{"formula": "α-cristobalite SiO2(101) slab bearing 4.9 single silanols (≡Si-OH) per square nanometer of surface", "case": "band of the umbrella of CH3 bonded to Si (2 modes per cell) at the reacting site after the step O-H* + SiMe3(OEt) → O-SiMe2(OEt)* + CH4, cell area 1.6 nm²", "xc": "r²SCAN+rVV10", "remark": "such values missed their lab check in r2SCAN+rVV10; the product may have lower forms", "harmonic vibrational frequency (intensity-weighted average) [cm⁻¹]": 1279, "harmonic wavenumber with deuterium substituted for hydrogen [cm⁻¹]": 1018}